Computed values

compound  case  functional  remark  adiabatic IP [eV]
gaseous BH(iPr)2  name: diisopropylborane  r²SCAN-D4//ωB97X-D3(BJ)  -  8.56
gaseous BPhCl  name: chloro(phenyl)boron  ωB97M-V//ωB97X-D3(BJ)  not checked against measurements  6.20
gaseous CoF(iPr-amd)  name: (N,N'-diisopropylacetamidinato)fluorocobalt  B2GP-PLYP-D3(BJ)//ωB97X-D3(BJ)  not checked against measurements; a ground state's spin is unsure  7.66
gaseous Cu(thd)2  name: bis(2,2,6,6-tetramethyl-3,5-heptanedionato)copper  ωB97M-V//ωB97X-D3(BJ)  not checked against measurements; a ground state's spin is unsure  7.59
gaseous Ag(MeCp)  name: (methylcyclopentadienyl)silver  ωB97M-V//ωB97X-D3(BJ)  not checked against measurements  6.79
gaseous Cr(CO)4(CNMe)  name: tetracarbonyl(methyl isocyanide)chromium  r²SCAN-D4//ωB97X-D3(BJ)  not checked against measurements; the double hybrid and the other functionals disagree; a ground state's spin is unsure; this method's vertical and adiabatic electronic energies are in an impossible order, so at least one is poor  7.59
gaseous V(NtBu)F3  name: (tert-butylimido)trifluorovanadium  r²SCAN-D4//ωB97X-D3(BJ)  not checked against measurements; the double hybrid and the other functionals disagree; the ion is at best metastable  9.55
gaseous WCl5(OSiMe3)  name: pentachloro(trimethylsiloxo)tungsten  ωB97M-V//ωB97X-D3(BJ)  not checked against measurements; the ion is at best metastable  9.43
gaseous VCl3(NEt2)  name: trichloro(diethylamido)vanadium  PBE0-D3(BJ)//ωB97X-D3(BJ)  not checked against measurements; the double hybrid and the other functionals disagree; the ion is at best metastable  8.19
gaseous MoF5(NiPr2)  name: (diisopropylamido)pentafluoromolybdenum  B2GP-PLYP-D3(BJ)//ωB97X-D3(BJ)  not checked against measurements; the ion is at best metastable  9.26
gaseous BCl2(NiPr2)  name: dichloro(diisopropylamino)borane  B2GP-PLYP-D3(BJ)//ωB97X-D3(BJ)  not checked against measurements  8.54
gaseous SbCl2(NEt2)  name: dichloro(diethylamido)antimony  r²SCAN-D4//ωB97X-D3(BJ)  not checked against measurements; the ion is at best metastable  7.70